* SrIn4Bi2 intermetallic (No. 12): GGA-PBEsol average Sr-site bond length (12 nearest neighbors) 3.500 angstrom